bare Cu(110), recoil ejection of Cu from the surface, kick along the outward normal to the Cu atom, which has 11 Cu-Cu bonds to the surface and lies 1.14 Å below the highest atom, 0.72 nm² cell at 0 K, one trajectory after a recoil of 5.978 eV | r²SCAN molecular dynamics | outward normal displacement of Cu at t = 13.75 fs 0.58 angstrom | outward normal displacement of Cu at t = 25.12 fs 1.02 angstrom | outward normal displacement of Cu at t = 39.34 fs 1.56 angstrom | outward normal displacement of Cu at t = 51.33 fs 2.01 angstrom | outward normal displacement of Cu at t = 66.21 fs 2.55 angstrom | outward normal displacement of Cu at t = 82.55 fs 3.08 angstrom
gas-phase EI fragmentation pathway MoSCl2 + e⁻ → MoCl2 + S⁺ + 2e⁻ | CCSD(T)//ωB97X-D3(BJ) (remark: not checked against measurements; some of this molecule's thresholds have a large triples correction) | thermodynamic energy threshold E_thr at 0 K 14.93 eV
monoclinic P21/c Hf0.5Zr0.5O2, clamped to the polar phase's (111) plane at -2% biaxial strain, in its own lowest orientation, one quasi-random Hf16Zr16O64 cell | r²SCAN+rVV10 (remark: the monoclinic phase is strongly distorted) | Bader charge of Hf (average) 2.73 e | Bader charge of Zr (average) 2.69 e | Bader charge of O (average) -1.35 e
GaMe3 adsorbed on chlorinated monoclinic HfO2(-111), with 2.3 terminal Cl and 6.9 bridging Cl per nm², coverage 0.76 per nm², intact | RPBE-D3//r²SCAN+rVV10 (remark: not checked against measurements) | E_ads (negative for stable adsorption) -0.45 eV
reaction Ru(acac)2(CO)2* → Ru(acac)2(CO)* + CO* on Ru(0001) precovered with 1.9 acac per nm², 1.59 nm² cell, acac: acetylacetonate | rev-vdW-DF2 (remark: the saddle has no imaginary mode on a rigid slab) | r(Ru···C) of the scissile bond in the transition structure 3.21 angstrom | net adsorbate charge at the transition state from Bader analysis -1.28 e | zero-point energy contribution to the forward activation barrier 0.00 eV
bare (110) face of tungsten, reaction HfCp2Me2 → Hf(C5H5)2Me* + Me* (HfCp2Me2 = bis(cyclopentadienyl)dimethylhafnium) at a full inhibitor layer of ethanol (bound by EtOH → C2H5O* + ½ H2; 6.7 per nm²), less one molecule per cell,, 1.48 nm² cell, gas at 10 Pa | transition-state theory on r²SCAN+rVV10 (remark: not checked against measurements; a product has no bond to the surface, and might desorb; an unconfirmed saddle; the reference layer relaxed to a lower form; with estimated vibrations) | log10(k_rev/s⁻¹) at 250 °C 0.4
Σ13(510) symmetric tilt boundary about [001] in face-centered cubic rhodium | r²SCAN + Landauer transport (remark: this method missed its lab check) | AR 0.334 fΩ m² | mean reflection coefficient for electrons 44.3 % | area-normalized Landauer conductance 1.326 ×10¹⁵ S/m²
a-In–Ga–Zn–O with cation ratio In:Ga:Zn = 1:3:2, O atom (bonded to 1 In and 2 Ga; 2.85 Å from the defect) at an O vacancy holding two H (charge 0; as two H on metals; the missing O was bonded to 2 In and 1 Ga; nearest metals In at 1.8 Å, Ga at 1.8 Å, In at 2.3 Å, Ga at 3.1 Å and Ga at 3.2 Å) | LAK on r²SCAN geometries (remark: such values missed their lab check; a learned potential made the glass) | ¹⁷O quadrupolar coupling constant C_Q 4.52 MHz